At the GGA-PBEsol level, RbTlSiSe3 (P1) shows a bulk modulus K of 13 GPa. At the GGA-PBEsol level, As3BGa4Sb2 (R3m, rhombohedral) shows a frequency of the lowest Γ-point optical mode (negative values denote imaginary frequencies) of 35.76 cm-1.